Relaxed structures from a DFT study of the etch step (*Ge)GeF3 + F(g) → *Ge• + GeF4(g) (F• breaking the last Ge-Ge back bond) on Ge(111), with one H on each top Ge atom

They can include metastable forms and reference structures, such as a clean host or a free molecule. Learned potentials proposed many of the starting structures, and made any amorphous part.

A slab (F3Ge55H17), relaxed in r2SCAN+rVV10 with the first 27 atoms held:
75
Lattice="11.9997 0 0 -5.9999 10.3921 0 0 0 25" pbc="T T F"
H 0 0 6
H 4 0 6
H 8 0 6
H -2 3.464 6
H 2 3.464 6
H 6 3.464 6
H -4 6.928 6
H 0 6.928 6
H 4 6.928 6
Ge 0 0 7.541
Ge 4 0 7.541
Ge 8 0 7.541
Ge -2 3.464 7.541
Ge 2 3.464 7.541
Ge 6 3.464 7.541
Ge -4 6.928 7.541
Ge 0 6.928 7.541
Ge 4 6.928 7.541
Ge 0 2.309 8.358
Ge 4 2.309 8.358
Ge 8 2.309 8.358
Ge -2 5.773 8.358
Ge 2 5.773 8.358
Ge 6 5.773 8.358
Ge -4 9.237 8.358
Ge 0 9.237 8.358
Ge 4 9.237 8.358
Ge 0.003 2.31 10.793
Ge 4.002 2.303 10.791
Ge 8.001 2.308 10.794
Ge -1.997 5.771 10.794
Ge 1.999 5.774 10.792
Ge 6.01 5.77 10.793
Ge -3.99 9.243 10.789
Ge -0.001 9.241 10.79
Ge 4.004 9.24 10.794
Ge 2.003 1.157 11.614
Ge 6.006 1.154 11.614
Ge 10.004 1.154 11.614
Ge 0.004 4.617 11.614
Ge 4.003 4.613 11.59
Ge 8.007 4.616 11.617
Ge -1.994 8.079 11.613
Ge 1.999 8.086 11.597
Ge 6.013 8.083 11.594
Ge 4.008 4.574 14.028
Ge 1.971 8.102 14.034
Ge 6.044 8.1 14.031
Ge 2.01 1.154 14.055
Ge 6.007 1.152 14.053
Ge 10.008 1.155 14.056
Ge 0.008 4.616 14.055
Ge 8.011 4.617 14.057
Ge -1.992 8.082 14.055
Ge 4.008 6.923 14.684
Ge 0.009 0.006 14.845
Ge 8.012 0.006 14.847
Ge -1.989 3.462 14.845
Ge 2.003 3.458 14.848
Ge 6.018 3.458 14.847
Ge 0.002 6.92 14.849
Ge -1.991 10.39 14.842
Ge -3.984 6.92 14.851
H -1.982 3.469 16.384
H 2.028 3.463 16.386
H 5.998 3.463 16.385
H -4.001 6.934 16.388
H 0.02 6.934 16.386
H -5.984 10.373 16.383
H -1.987 10.388 16.382
H 2.008 10.375 16.385
Ge 4.01 6.906 17.095
F 5.351 6.083 17.807
F 2.633 6.15 17.814
F 4.048 8.471 17.823

A slab (F3Ge55H17), relaxed in r2SCAN+rVV10 with the first 27 atoms held:
75
Lattice="11.9997 0 0 -5.9999 10.3921 0 0 0 25" pbc="T T F"
H 0 0 6
H 4 0 6
H 8 0 6
H -2 3.464 6
H 2 3.464 6
H 6 3.464 6
H -4 6.928 6
H 0 6.928 6
H 4 6.928 6
Ge 0 0 7.541
Ge 4 0 7.541
Ge 8 0 7.541
Ge -2 3.464 7.541
Ge 2 3.464 7.541
Ge 6 3.464 7.541
Ge -4 6.928 7.541
Ge 0 6.928 7.541
Ge 4 6.928 7.541
Ge 0 2.309 8.358
Ge 4 2.309 8.358
Ge 8 2.309 8.358
Ge -2 5.773 8.358
Ge 2 5.773 8.358
Ge 6 5.773 8.358
Ge -4 9.237 8.358
Ge 0 9.237 8.358
Ge 4 9.237 8.358
Ge 0.003 2.309 10.793
Ge 4.001 2.304 10.792
Ge 8.001 2.308 10.793
Ge -1.997 5.771 10.794
Ge 1.999 5.774 10.792
Ge 6.008 5.77 10.793
Ge -3.991 9.242 10.79
Ge 0 9.242 10.791
Ge 4.004 9.238 10.794
Ge 2.002 1.156 11.615
Ge 6.005 1.155 11.614
Ge 10.004 1.154 11.61
Ge 0.004 4.616 11.611
Ge 4.003 4.614 11.594
Ge 8.007 4.616 11.613
Ge -1.993 8.08 11.613
Ge 2 8.086 11.6
Ge 6.012 8.082 11.597
Ge 4.005 4.576 14.034
Ge 1.974 8.104 14.038
Ge 6.044 8.097 14.035
Ge 2.01 1.153 14.056
Ge 6.005 1.152 14.055
Ge 10.006 1.153 14.05
Ge 0.007 4.614 14.051
Ge 8.011 4.617 14.052
Ge -1.991 8.083 14.056
Ge 4.007 6.924 14.695
Ge 0.007 0.004 14.842
Ge 8.011 0.008 14.848
Ge -1.99 3.461 14.84
Ge 2 3.457 14.849
Ge 6.018 3.46 14.844
Ge 0.004 6.918 14.846
Ge -1.991 10.389 14.846
Ge -3.981 6.919 14.851
H -1.986 3.461 16.38
H 2.017 3.464 16.386
H 6.002 3.474 16.383
H -3.995 6.925 16.388
H 0.027 6.925 16.384
H -1.986 10.387 16.385
H 2.01 10.384 16.385
H 6.006 10.372 16.381
Ge 4.012 6.921 17.115
F 3.725 5.382 17.842
F 5.493 7.442 17.832
F 2.823 7.943 17.839

A slab (F3Ge55H17), relaxed in r2SCAN+rVV10 with the first 27 atoms held:
75
Lattice="11.9997 0 0 -5.9999 10.3921 0 0 0 27.5" pbc="T T F"
H 0 0 6
H 4 0 6
H 8 0 6
H -2 3.464 6
H 2 3.464 6
H 6 3.464 6
H -4 6.928 6
H 0 6.928 6
H 4 6.928 6
Ge 0 0 7.541
Ge 4 0 7.541
Ge 8 0 7.541
Ge -2 3.464 7.541
Ge 2 3.464 7.541
Ge 6 3.464 7.541
Ge -4 6.928 7.541
Ge 0 6.928 7.541
Ge 4 6.928 7.541
Ge 0 2.309 8.358
Ge 4 2.309 8.358
Ge 8 2.309 8.358
Ge -2 5.773 8.358
Ge 2 5.773 8.358
Ge 6 5.773 8.358
Ge -4 9.237 8.358
Ge 0 9.237 8.358
Ge 4 9.237 8.358
Ge 0.003 2.308 10.795
Ge 4.002 2.302 10.793
Ge 8.001 2.307 10.796
Ge -1.998 5.769 10.796
Ge 1.999 5.77 10.794
Ge 6.008 5.768 10.795
Ge -3.992 9.24 10.791
Ge -0.003 9.239 10.792
Ge 4.002 9.238 10.795
Ge 2.003 1.154 11.619
Ge 6.005 1.153 11.617
Ge 10.003 1.153 11.617
Ge 0.004 4.615 11.619
Ge 4.004 4.611 11.598
Ge 8.006 4.614 11.621
Ge -1.996 8.077 11.616
Ge 1.998 8.083 11.6
Ge 6.01 8.081 11.599
Ge 4.006 4.577 14.038
Ge 1.967 8.101 14.038
Ge 6.041 8.099 14.037
Ge 10.004 1.15 14.059
Ge 2.006 1.152 14.06
Ge 6.001 1.151 14.058
Ge 0.004 4.613 14.06
Ge 8.007 4.613 14.061
Ge -1.995 8.079 14.057
Ge 4.005 6.927 14.698
Ge -1.992 3.457 14.85
Ge -1.995 10.386 14.847
Ge 0.005 0.004 14.851
Ge 8.005 0.005 14.851
Ge 2 3.458 14.854
Ge 6.014 3.457 14.854
Ge -3.987 6.917 14.856
Ge -0.001 6.917 14.854
H -1.991 3.448 16.389
H 2.018 3.466 16.392
H 5.997 3.464 16.391
H -4.002 6.932 16.393
H 0.017 6.931 16.391
H -5.988 10.373 16.389
H -1.989 10.382 16.386
H 1.996 10.377 16.389
Ge 4.012 6.93 17.111
F 5.351 6.101 17.822
F 2.632 6.187 17.835
F 4.063 8.499 17.831

A slab (F4Ge55H17), relaxed in r2SCAN+rVV10 with the first 27 atoms held:
76
Lattice="11.9997 0 0 -5.9999 10.3921 0 0 0 27.5" pbc="T T F"
H 0 0 6
H 4 0 6
H 8 0 6
H -2 3.464 6
H 2 3.464 6
H 6 3.464 6
H -4 6.928 6
H 0 6.928 6
H 4 6.928 6
Ge 0 0 7.541
Ge 4 0 7.541
Ge 8 0 7.541
Ge -2 3.464 7.541
Ge 2 3.464 7.541
Ge 6 3.464 7.541
Ge -4 6.928 7.541
Ge 0 6.928 7.541
Ge 4 6.928 7.541
Ge 0 2.309 8.358
Ge 4 2.309 8.358
Ge 8 2.309 8.358
Ge -2 5.773 8.358
Ge 2 5.773 8.358
Ge 6 5.773 8.358
Ge -4 9.237 8.358
Ge 0 9.237 8.358
Ge 4 9.237 8.358
Ge 0.007 2.305 10.795
Ge 4.009 2.304 10.787
Ge 8.012 2.305 10.795
Ge -1.991 5.765 10.795
Ge 2.012 5.769 10.794
Ge 6.006 5.769 10.794
Ge -3.992 9.231 10.787
Ge 0.01 9.231 10.788
Ge 4.009 9.228 10.794
Ge 2 1.154 11.622
Ge 5.998 1.154 11.623
Ge 9.999 1.15 11.64
Ge 0.003 4.62 11.639
Ge 3.999 4.613 11.634
Ge 7.996 4.62 11.64
Ge -2.001 8.084 11.623
Ge 1.995 8.085 11.632
Ge 6.003 8.085 11.634
Ge 10.014 1.135 14.08
Ge 2.006 1.15 14.053
Ge 6.022 1.15 14.054
Ge 0.023 4.615 14.079
Ge 4.016 4.645 14.064
Ge 8.006 4.614 14.08
Ge -1.986 8.064 14.054
Ge 2.046 8.055 14.063
Ge 5.984 8.055 14.064
Ge -1.995 10.388 14.828
Ge -1.995 3.46 14.855
Ge 2.021 3.465 14.861
Ge 5.988 3.464 14.862
Ge 0.017 6.938 14.86
Ge 7.993 6.937 14.862
Ge 1.999 10.371 14.86
Ge 6.009 10.372 14.862
Ge 4.003 6.925 14.956
H 0.034 0 16.395
H 7.978 0 16.394
H 2.015 3.434 16.395
H 5.996 3.434 16.395
H -1.994 3.46 16.392
H -3.976 6.945 16.395
H -0.011 6.945 16.393
H -1.995 10.388 16.366
F 2.477 6.033 17.335
F 5.542 6.038 17.335
F 4.009 8.693 17.336
Ge 4.008 6.922 17.446
F 4.007 6.921 19.168
